DFT results

orthorhombic intermetallic Pd₂Pt₅Al in Pbam / r2SCAN meta-GGA / interband ε_2 at 3 eV 12 / interband ε_2 at 5 eV 5.0
trigonal intermetallic Ca₂Au₇Al₁₂ in P3̄ / r2SCAN meta-GGA / interband ε_2 at 3 eV 16 / interband ε_2 at 5 eV 4.6
ScNi4Pt in F-43m / r2SCAN meta-GGA / interband ε_2 at 0.5 eV 75 / interband ε_2 at 0.75 eV 65 / interband ε_2 at 1 eV 65 / interband ε_2 at 1.25 eV 43 / interband ε_2 at 1.5 eV 38 / interband ε_2 at 2 eV 21
tetragonal intermetallic HfAgIn₂ in P4/mmm / r2SCAN meta-GGA / interband ε_2 at 0.5 eV 20 / interband ε_2 at 0.75 eV 20 / interband ε_2 at 1 eV 19 / interband ε_2 at 1.25 eV 18 / interband ε_2 at 1.5 eV 19 / interband ε_2 at 2 eV 25
Ag4Au4Sn in I4/mmm / r2SCAN meta-GGA / interband ε_2 at 3 eV 6.2 / interband ε_2 at 5 eV 4.2
monoclinic intermetallic PdAu₆Al₂ in C2/m / r2SCAN meta-GGA / interband ε_2 at 3 eV 9.1 / interband ε_2 at 5 eV 5.4
rhombohedral intermetallic LaSc₂Au₄Zn in R3̄m / r2SCAN meta-GGA / interband ε_2 at 0.5 eV 76 / interband ε_2 at 0.75 eV 60 / interband ε_2 at 1 eV 55 / interband ε_2 at 1.25 eV 41 / interband ε_2 at 1.5 eV 23 / interband ε_2 at 2 eV 9.6
BaIrSn2Ge in I4mm / r2SCAN meta-GGA / interband ε_2 at 0.5 eV 32 / interband ε_2 at 0.75 eV 28 / interband ε_2 at 1 eV 35 / interband ε_2 at 1.25 eV 37 / interband ε_2 at 1.5 eV 25 / interband ε_2 at 2 eV 16
rhombohedral scandium hafnium nitride Sc₃Hf₅N₈ in R3̄m / r2SCAN meta-GGA / interband ε_2 at 0.5 eV 28 / interband ε_2 at 0.75 eV 6.5 / interband ε_2 at 1 eV 2.5 / interband ε_2 at 1.25 eV 1.3 / interband ε_2 at 1.5 eV 0.70 / interband ε_2 at 2 eV 0.31
tetragonal iridium palladium arsenide IrPdAs in P4/nmm / r2SCAN meta-GGA / interband ε_2 at 3 eV 14 / interband ε_2 at 5 eV 8.3
tetragonal calcium rhodium iridium germanide CaRhIrGe₂ in I4̄m2 / r2SCAN meta-GGA / interband ε_2 at 3 eV 11 / interband ε_2 at 5 eV 7.3
hexagonal Rh₆SrGeSb₃ in P6̄m2 / r2SCAN meta-GGA / interband ε_2 at 3 eV 13 / interband ε_2 at 5 eV 6.9
tetragonal HfSiSe in P4/nmm / r2SCAN meta-GGA / interband ε_2 at 0.5 eV 63 / interband ε_2 at 0.75 eV 18 / interband ε_2 at 1 eV 7.7 / interband ε_2 at 1.25 eV 5.3 / interband ε_2 at 1.5 eV 6.0 / interband ε_2 at 2 eV 7.0
orthorhombic intermetallic RuRh₃Al₄ in Pmmm / r2SCAN meta-GGA / interband ε_2 at 3 eV 12 / interband ε_2 at 5 eV 5.3
CoNi4Zn in P4/mmm / r2SCAN meta-GGA / interband ε_2 at 0.5 eV 118 / interband ε_2 at 0.75 eV 78 / interband ε_2 at 1 eV 53 / interband ε_2 at 1.25 eV 34 / interband ε_2 at 1.5 eV 27 / interband ε_2 at 2 eV 19
Sc2MnZnC in P4/mmm / r2SCAN meta-GGA / interband ε_2 at 3 eV 11 / interband ε_2 at 5 eV 7.0
Zr5Pb3S in P63/mcm / r2SCAN meta-GGA / interband ε_2 at 0.5 eV 56 / interband ε_2 at 0.75 eV 40 / interband ε_2 at 1 eV 23 / interband ε_2 at 1.25 eV 22 / interband ε_2 at 1.5 eV 22 / interband ε_2 at 2 eV 18
ZnGa4Sn in C2/m / r2SCAN meta-GGA / interband ε_2 at 0.5 eV 232 / interband ε_2 at 0.75 eV 147 / interband ε_2 at 1 eV 100 / interband ε_2 at 1.25 eV 69 / interband ε_2 at 1.5 eV 51 / interband ε_2 at 2 eV 30
hexagonal Ti₆Sb₂P in P6̄2m / r2SCAN meta-GGA / interband ε_2 at 0.5 eV 56 / interband ε_2 at 0.75 eV 37 / interband ε_2 at 1 eV 35 / interband ε_2 at 1.25 eV 38 / interband ε_2 at 1.5 eV 39 / interband ε_2 at 2 eV 17
LaMg2Al10 in Fmmm / r2SCAN meta-GGA / interband ε_2 at 0.5 eV 176 / interband ε_2 at 0.75 eV 107 / interband ε_2 at 1 eV 95 / interband ε_2 at 1.25 eV 67 / interband ε_2 at 1.5 eV 48 / interband ε_2 at 2 eV 26
hexagonal intermetallic Ca₂Pd₆Zn₉ in P6/mmm / r2SCAN meta-GGA / interband ε_2 at 0.5 eV 65 / interband ε_2 at 0.75 eV 32 / interband ε_2 at 1 eV 25 / interband ε_2 at 1.25 eV 26 / interband ε_2 at 1.5 eV 27 / interband ε_2 at 2 eV 12
Ti5Co4Ag in P4/mmm / r2SCAN meta-GGA / interband ε_2 at 3 eV 26 / interband ε_2 at 5 eV 9.3
trigonal titanium bismuth nitride Ti₆Bi₂N in P3̄m1 / r2SCAN meta-GGA / interband ε_2 at 3 eV 12 / interband ε_2 at 5 eV 11
monoclinic ordered In₀.₃Ga₀.₇ in C2/m / r2SCAN meta-GGA / interband ε_2 at 3 eV 5.9 / interband ε_2 at 5 eV 1.8